Computed values

crystal & symmetry & case & theory & remark & result & measured \\
\hline
stannite silver zinc tin sulfide & - & +1.5% biaxial strain in the (001) plane & CAM-B3LYP & - & calculated min. direct gap 4.022 eV; E$_{strain}$ 2.187 meV/atom; average in-plane stress (tensile positive) 0.982 GPa & - \\
P$_{3}$W$_{2}$ & P-6m2 & - & LAK & - & ΔE$_{f}$ -0.33 eV per atom & - \\
ErMnNi$_{4}$ & F-43m & - & PET-OMat-S (machine-learned potential) & - & volume per atom 13.5 Å^3/atom & - \\
Al$_{4}$Bi$_{3}$Ga$_{2}$P$_{3}$ & P-4m2 & - & DFT (r2SCAN) & without LO-TO splitting & ω$_{max}$(Γ) 404 cm⁻¹ & - \\
TaC & P-62m & - & DFT (PBEsol) & - & ΔE$_{f}$ -0.15 eV per atom & TaC (Fm-3m): formation enthalpy -35 kcal/mol (298 K) \\
HfMgPd$_{2}$ & Fm-3m & - & r2SCAN+rVV10 & - & density of states within about 0.2 eV of the Fermi energy 0.534 states/eV per atom; mean Fermi velocity ⟨v$_{F}$⟩ 6.532 10⁵ m/s & - \\
Ba2IrZnO6 & Fm-3m & +2% biaxial strain in the (001) plane, other dimensions held & DFT (PBEsol) & not the ground state; without LO-TO splitting & ω$_{max}$(Γ) 697 cm⁻¹ & - \\
AuGaTe$_{2}$ & P1 & +1% biaxial strain in the (001) plane, other dimensions held & r2SCAN+D3(BJ) & - & lowest optical phonon frequency at Γ (imaginary shown as negative) 27.63 cm⁻¹ & - \\
CHfSnZr & P-3m1 & - & PET-OMat-S (machine-learned potential) & - & lowest optical phonon frequency at Γ (imaginary shown as negative) 58.88 cm⁻¹ & - \\
CsLiO$_{2}$Zn & I-4m2 & - & MACE-MPA-0+D3(BJ) (machine-learned potential) & - & volume per atom 15.2 Å^3/atom & - \\
Au$_{2}$BaCaP$_{2}$ & P-3m1 & - & PET-OMAD-S (machine-learned potential) & - & incompressibility 69 GPa & - \\
BiBr$_{6}$InK$_{2}$ & R3 & - & DFT-LDA & - & hole eff. mass (directional harmonic avg.) 0.298 mₑ & - \\
AsTe & I4/mmm & - & PET-OMat-S (machine-learned potential) & - & lowest optical phonon frequency at Γ (imaginary shown as negative) 60.71 cm⁻¹ & - \\
FeNiCu2 & P4mm & - & PET-OMat-S (machine-learned potential) & without LO-TO splitting & ω$_{max}$(Γ) 276 cm⁻¹ & - \\
AgCuPbSe$_{4}$Zn & I-4 & - & DFT (PBEsol) & - & volume per atom 24.8 Å^3/atom & - \\
γ-InSe & R3m & -3% biaxial strain in the (0001) plane & rev-vdW-DF2 & - & volume per atom 28.7 Å^3/atom & - \\